First-principles data

1. zinc-blende BeSe (F-43m): GFN1-xTB (tight binding) volume per atom 17.0 A^3/atom
2. LaFeNiSi2 (I-4m2): HSE06 hybrid DFT volume per atom 16.0 A^3/atom